First-principles data

amorphous Si56Al35Zr9 oxynitride with 34% N
functional: DFT (r2SCAN)
remark: a learned potential made the glass
static dielectric constant: 8.220

Hf0.65Ti0.19La0.16O1.92 glass
functional: r2SCAN+rVV10
remark: a learned potential made the glass
specific mass: 7.88 g/cm3

amorphous Ta78Ge22 oxide
functional: DFT (r2SCAN)
remark: a learned potential made the glass
static dielectric constant: 15.758

amorphous Ge40Te43S17
functional: r2SCAN+rVV10
remark: a learned potential made the glass
optical dielectric constant: 16.6
static dielectric constant: 27.9